crystal  space group  system  method  result
hexagonal niobium monosulfide (NbS)  P-6m2  (10-10) plane strained biaxially by +2%, remaining dimensions unchanged  SevenNet-0 (machine-learned potential)  lowest optical phonon at the zone centre (negative if imaginary) 181.6 cm⁻¹
HfTi2SiC4  P3m1  -  r2SCAN  formation energy -0.34 eV per atom
tetragonal Zr2PtNiGe2  P-4m2  -  PET-OMat-S (machine-learned potential)  shear modulus (Hill average) 69.06 GPa; Young's modulus (Hill average) 177.9 GPa; elastic constant C11 229.1 GPa; elastic constant C12 83.88 GPa; elastic constant C13 101.7 GPa; elastic constant C33 225.2 GPa
tetragonal dinickel boride (Ni2B)  I4/mcm  -  AM05  density of states within about 0.2 eV of the Fermi level 0.611 states/eV per atom